First-principles data

Task: estimate the r²SCAN result for Mg2Pt9Ir in P4/mmm, tetragonal.
Answer: volume 15.1 Å³ per atom

Q: What does r²SCAN give for AgAu2PdIn2 in P3m1, trigonal?
A: The volume is 18.2 Å³ per atom.